DFT results

gaseous TiC14H34N4O3, the monomer of Ti2(C7H17N2O)4O2 (C7H17N2O has SMILES CN(C)CC([O-])CN(C)C), from the crystal with space group C2/c, Z = 2 per primitive cell, ordered model of the disordered structure | rev-vdW-DF2 | electric dipole moment: 2.80 D
gaseous Ta(HCOO)(CH3)2Cl2 | ωB97X-D3(BJ) | electric dipole moment: 0.41 D
gaseous Ti(CH3CH(CH3)O)(CH3)Cl2 | ωB97X-D3(BJ) | electric dipole moment: 3.40 D
gaseous SiH2ClSCH3 | ωB97X-D3(BJ) | electric dipole moment: 1.53 D